Simulation summary

the reaction SiH3N(CH3)2* → SiH2N(CH3)2* + H* on Si-terminated PtSi(011) (axes b < a < c) precovered with 5.1 F per nm², 1.58 nm² cell / optB88-vdW//rev-vdW-DF2 (remark: the same calculation in rev-vdW-DF2 missed its lab check on clean surfaces' barriers; the surface itself rearranges; the layer rearranges into a higher form than its reference, and a lower one may exist; any barrier to entering the layer is left out; DFT didn't follow the whole path) / apparent activation barrier, referenced to the gas-phase reactant -0.35 eV
aqueous oxidation of the Si-H bond of SiH2(NH2)-H (a cluster model of hydrogen-rich nitride or polysilazane) by peracetic acid, 3 further explicit waters, etchant at 1 mol/L, multistep oxidation / LC-ωPBE-D3(BJ)/SMD//B3LYP-D4 (remark: this method missed its lab check; no saddle was found, so a constrained structure stands in for it) / relative Gibbs energy of TS1 (Si-O formation, 25 °C, separated reactants taken as zero) 35.3 kJ mol⁻¹
anatase titanium dioxide [I41/amd, #141], Mn atom occupying a Ti lattice site, net spin 4 μB at charge -1 and 5 μB at charge -2 / hybrid DFT (HSE06) (remark: the carrier changes its orbital on the way; from an extrapolated curve; such barriers missed their lab check, and real ones can be far lower) / activation barrier for capture of an electron at charge -1, Marcus model 0.10 eV
A-lanthanum oxide, N atom occupying an O lattice site complexed with a Si atom occupying a La lattice site, charge +1, spin 1/2, on the O site with 6 La at a mean 2.73 Å, about Cs symmetry, nucleus: La with 6 O at 2.35 to 2.88 Å and 1 N at 2.75 Å, 2.75 Å from the atom with the most spin, mean of 2 alike / PBEsol on HSE06 geometries (remark: this charge is never the stable one; the isotropic part lacks core polarization) / isotropic hyperfine constant a_iso of ¹³⁹La -13.3 MHz / lanthanum-139 axial hyperfine parameter b (with A∥ = a + 2b) -1.34 MHz
hydroxylated monoclinic ZrO2(-111) surface (4.5 bridging OH/nm²), C atom (bonded to 3 H and Si; one of 3 alike) of intact adsorbed SiMe3(OMe), coverage 0.75 per nm² / r²SCAN ΔSCF on r²SCAN+rVV10 geometries (remark: not checked against measurements; a bond of the surface opens) / ΔBE(C 1s) referenced to C with 3 H neighbors and one Si neighbor in gaseous SiMe3(OMe) -0.26 eV / initial-state part of the C 1s shift (relative to C bonded to 3 H and Si in gaseous SiMe3(OMe)) 0.60 eV / final-state (screening) part of the C 1s shift (relative to C bonded to 3 H and Si in gaseous SiMe3(OMe)) -0.86 eV
amorphous oxide with a metal composition of In:Ga:Zn = 2:3:1, O atom (neighbours Ga at 1.86 Å (which has 4 O), Ga at 1.91 Å (4 O), In at 2.11 Å (5 O); 3.36 Å from the defect) at an O vacancy holding one H (charge +1; as H on metal; the missing O was bonded to 1 In and 2 Ga; nearest metals Ga at 1.8 Å, In at 1.9 Å, Ga at 2.8 Å, Ga at 3.3 Å and Ga at 3.4 Å) / LAK ΔSCF on r²SCAN geometries (remark: not checked against measurements; a learned potential made the glass; without the cell's charged background, about 0.2 eV higher per unit of positive charge) / O 1s core-level binding energy shift relative to the O average in the defect-free film 0.27 eV
AlN(10-10), with one NH2 on each top Al and one H on each top N, reaction N-AlEt2* + NH2 → N-AlEt(CH2CH2)* + NH3 (hydrogen abstraction by a radical; following N-H* + AlEt3 → N-AlEt2* + C2H6; the grafted Al is bonded to one N and one NH2 of the surface), 0.93 nm² cell / RPBE//r²SCAN+rVV10 (remark: not checked against measurements) / ΔE‡ relative to the adsorbed reactants 0.02 eV / ΔE‡ relative to separated reactants 0.05 eV / reverse activation energy relative to the adsorbed products 0.75 eV / overall ΔE‡ including the desorption step (greatest rise from any state to any that follows it) 0.05 eV
OH-terminated a-InGaZnO4, reconstructed, then dosed with HCl at 0.9 nm⁻², recoil ejection of InCl from the surface, kick along the outward normal to the group InCl as a whole, which has 5 In-O bonds to the surface and whose In lies 1.94 Å below the highest atom, 1.16 nm² cell at 0 K / HSE06 on r²SCAN geometries (remark: not checked against measurements; a learned potential made the glass) / energy to remove a neutral InCl fragment to infinity without any relaxation 8.26 eV